DFT results

Crystal; Symmetry; Functional; Result
LaCrGeO₅; No. 55; r²SCAN+U; "shear modulus 79.4 GPa; Young's modulus E 208 GPa; Poisson ratio (ν) 0.31; ρ 5.96 g/cc; inverse volume compressibility 180 GPa; universal anisotropy 0.36"
Sr₂Cu₂TeSF₂; No. 99; r²SCAN; "convex hull distance ΔE_hull 39 meV atom⁻¹; cohesive energy 4.49 eV/atom; ρ 5.54 g/cc; heat of formation with spin-orbit effects included -2.192 eV/atom"
C₁₆H₂₀CoN₁₄S₂; No. 2; r²SCAN+rVV10; "band gap pressure coefficient -11.3 meV/GPa; calculated band-gap deformation potential dE_g/d ln V 0.18 eV; calculated volume deformation potential of the minimum direct band gap 0.07 eV; logarithmic derivative of the magnetic moment with respect to volume -0.03; inverse volume compressibility 15.9 GPa"
CsTlMgBr₆; No. 149; r²SCAN+rVV10; "calculated min. direct gap 2.13 eV; calculated band gap including spin-orbit coupling 2.01 eV"
YScNi₂B₂C₂; No. 99; r²SCAN; "nickel electric field gradient (Vzz) 4.10 ×10²¹ V/m²; EFG asymmetry (Ni) 0.06; Ni quadrupolar coupling magnitude 16.1 MHz; highest NQR transition frequency for Ni 8.04 MHz"
ZrRhIrIn; F-43m; r²SCAN; "L* (CIELAB colour) 70; CIELAB a* (+ red, − green) 9; b* coordinate in CIELAB colour space -4; C*ab 10"
Cs₂Li₂GeO₄; No. 2; r²SCAN; "mean atoms-in-molecules (AIM) charge on Cs 0.83 e; mean atoms-in-molecules (AIM) charge on Li 0.89 e; mean atoms-in-molecules (AIM) charge on Ge 2.34 e; mean atoms-in-molecules (AIM) charge on O -1.45 e"
Ag₃TcBr₂F₆; No. 12; r²SCAN; "PDOS(EF) of silver 4d orbitals per eV per atom of Ag 0.46; PDOS(EF) of technetium 4d orbitals per eV per atom of Tc 1.71; PDOS(EF) of bromine 4p orbitals per eV per atom of Br 0.55; PDOS(EF) of fluorine 2p orbitals per eV per atom of F 0.22"